spinel Rh<sub>2</sub>MnO<sub>4</sub> was studied in DFT-PBEsol, where its energy of formation equals -0.95 eV per atom.
MnCrBaO<sub>4</sub> in Pmn2<sub>1</sub> was studied in PBE+U, where its energy of formation equals -2.49 eV per atom.
Within PBE+D3, GaInBAs<sub>3</sub> in P3m1 (remark: doubtful: it includes the strain energy of another functional's geometry) is found to have an energy of formation of 0.05 eV per atom.
Within SCAN, L10 PdFe (remark: doubtful: it includes the strain energy of another functional's geometry) is found to have an energy of formation of -0.20 eV per atom.